| formula | system | method | remark | BE(Cl 2p3/2) relative to E_vac of the surface prior to adsorption (single-line experimental calibration) [eV] |
|---|---|---|---|---|
| bare α-Al2O3(0001) | Cl atom (bonded to Si, and to Al of the surface; one of 2 alike) of intact adsorbed Si2Cl6, coverage 0.73 per nm² | HSE06 ΔSCF on r²SCAN+rVV10 geometries | its lab check passed, but had no case like this; at best metastable, as a reacted form is lower | 206.62 |